{"formula": "Ba4Ag2O7", "sg": "P21/c", "xc": "r²SCAN+U", "αV/3 (r2SCAN+U, full QHA, 300 K) [×10⁻⁶ K⁻¹]": 16.5, "degree of cancellation of the positive thermal expansivity contribution by negative-γ phonon modes at T = 300 K (Hubbard-corrected r2SCAN) [%]": 0.00}
{"formula": "Ca2MnTiO6", "sg": "P21/c", "xc": "r²SCAN+U", "αV/3 (r2SCAN+U, full QHA, 300 K) [×10⁻⁶ K⁻¹]": 9.3, "degree of cancellation of the positive thermal expansivity contribution by negative-γ phonon modes at T = 300 K (Hubbard-corrected r2SCAN) [%]": 0.00}
{"formula": "Ba4Cu2O7", "sg": "P21/c", "xc": "r²SCAN+U", "αV/3 (r2SCAN+U, full QHA, 300 K) [×10⁻⁶ K⁻¹]": 14.1, "degree of cancellation of the positive thermal expansivity contribution by negative-γ phonon modes at T = 300 K (Hubbard-corrected r2SCAN) [%]": 0.00}
{"formula": "CrGeO4", "sg": "C2/m", "xc": "r²SCAN+U", "αV/3 (r2SCAN+U, full QHA, 300 K) [×10⁻⁶ K⁻¹]": 5.7, "degree of cancellation of the positive thermal expansivity contribution by negative-γ phonon modes at T = 300 K (Hubbard-corrected r2SCAN) [%]": 2}
{"formula": "NiNa4O4", "sg": "P-1", "xc": "r²SCAN+U", "αV/3 (r2SCAN+U, full QHA, 300 K) [×10⁻⁶ K⁻¹]": 22.4, "degree of cancellation of the positive thermal expansivity contribution by negative-γ phonon modes at T = 300 K (Hubbard-corrected r2SCAN) [%]": 0.00}
{"formula": "VHfO4", "sg": "C2/m", "xc": "r²SCAN+U", "αV/3 (r2SCAN+U, full QHA, 300 K) [×10⁻⁶ K⁻¹]": 1.8, "degree of cancellation of the positive thermal expansivity contribution by negative-γ phonon modes at T = 300 K (Hubbard-corrected r2SCAN) [%]": 54}
{"formula": "Mn2TiO4 (manganese orthotitanate)", "sg": "P4322", "xc": "r²SCAN+U", "αV/3 (r2SCAN+U, full QHA, 300 K) [×10⁻⁶ K⁻¹]": 7.3, "degree of cancellation of the positive thermal expansivity contribution by negative-γ phonon modes at T = 300 K (Hubbard-corrected r2SCAN) [%]": 1}
{"formula": "murdochite-type MnNi6O8", "xc": "r²SCAN+U", "αV/3 (r2SCAN+U, full QHA, 300 K) [×10⁻⁶ K⁻¹]": 9.4, "degree of cancellation of the positive thermal expansivity contribution by negative-γ phonon modes at T = 300 K (Hubbard-corrected r2SCAN) [%]": 0.00}
{"formula": "NiMg2O3", "sg": "C2/m", "xc": "r²SCAN+U", "αV/3 (r2SCAN+U, full QHA, 300 K) [×10⁻⁶ K⁻¹]": 10.8, "degree of cancellation of the positive thermal expansivity contribution by negative-γ phonon modes at T = 300 K (Hubbard-corrected r2SCAN) [%]": 0.00}